Simulation summary

KTlGe2Cl6 [C2/c] by r2SCAN+rVV10 => theoretical min. direct gap (incl. SOC) 3.32 eV